{"formula": "ordered HfS0.5Se1.5", "sg": "P-3m1, #164", "xc": "r²SCAN", "electron effective mass [electron masses]": 0.47}
{"formula": "KBr2Cl", "sg": "R-3m, #166", "xc": "LDA", "electron effective mass [electron masses]": 0.88}
{"formula": "NaKSeS", "sg": "P3m1, #156", "xc": "WC", "electron effective mass [electron masses]": 0.23}
{"formula": "beryllium strontium arsenide Be2SrAs2", "sg": "P-3m1, #164", "xc": "SOGGA", "remark": "doubtful", "electron effective mass [electron masses]": 0.37}
{"formula": "Sr4AsSbBr2", "sg": "P2/m, #10", "xc": "GGA-PBEsol", "remark": "doubtful", "electron effective mass [electron masses]": 0.28}
{"formula": "Cu2SOH2", "sg": "Pmn21, #31", "xc": "GGA-PBEsol", "electron effective mass [electron masses]": 0.42}
{"formula": "AsSeBr", "sg": "P3m1", "xc": "LDA", "electron effective mass [electron masses]": 0.40}
{"formula": "RbCsAuBi", "sg": "Ama2", "xc": "GGA-PBEsol", "electron effective mass [electron masses]": 0.21}
{"formula": "LiCdSeCl", "sg": "R3m, #160", "xc": "GGA-PBEsol", "electron effective mass [electron masses]": 0.18}
{"formula": "ordered Ga0.4Al0.6N", "sg": "R3m, #160", "xc": "mTASK", "electron effective mass [electron masses]": 0.25}
{"formula": "Ca6SeTe2S3", "sg": "C2, #5", "xc": "GGA-PBEsol", "remark": "doubtful", "electron effective mass [electron masses]": 0.39}
{"formula": "Pb2Sn2MgTe5", "sg": "R3m", "xc": "HSE", "electron effective mass [electron masses]": 0.14}
{"formula": "rubidium gold silver telluride Rb2AuAgTe2", "sg": "C2/m, #12", "xc": "r²SCAN", "electron effective mass [electron masses]": 0.39}
{"formula": "CuAgB2O4", "sg": "C2", "xc": "rVV10", "electron effective mass [electron masses]": 0.82}
{"formula": "Ba2Ca2SiGeO8", "sg": "Pm, #6", "xc": "GGA-PBEsol", "electron effective mass [electron masses]": 0.49}
{"formula": "rubidium aluminum silicide RbAlSi", "sg": "P-6m2, #187", "xc": "r²SCAN", "electron effective mass [electron masses]": 0.30}
{"formula": "InAlS3", "sg": "R32", "xc": "TASK", "electron effective mass [electron masses]": 0.48}
{"formula": "lithium niobium osmium silicide LiNbOsSi", "sg": "F-43m, #216", "xc": "SCAN", "electron effective mass [electron masses]": 0.30}
{"formula": "In4PAsSb2", "sg": "I-4, #82", "xc": "r²SCAN+D3(BJ)", "remark": "doubtful: the gap is so narrow that the bands may be inverted", "electron effective mass [electron masses]": 0.02}
{"formula": "Li2BeSnTe4", "sg": "I-4", "xc": "PBEsol+SOC", "electron effective mass [electron masses]": 0.48}
{"formula": "NaGeNO", "sg": "Pmmn, #59", "xc": "r²SCAN", "electron effective mass [electron masses]": 0.25}
{"formula": "copper mercury gallium telluride CuHg2GaTe4", "sg": "I-42m, #121", "xc": "HSE", "electron effective mass [electron masses]": 0.04}
{"formula": "scandium aluminum tantalum oxide ScAlTa2O8", "sg": "P2/m, #10", "xc": "GGA-PBEsol", "remark": "doubtful", "electron effective mass [electron masses]": 0.91}
{"formula": "CdHgZn3Te5", "sg": "R3m", "xc": "GGA-PBEsol", "electron effective mass [electron masses]": 0.04}